{"compound": "Cd2Hg3S2Te3", "space_group": "#160", "system": "(11-20) facet, 6.6 Å film", "method": "SCAN+rVV10", "calculated smallest direct gap [eV]": 1.091}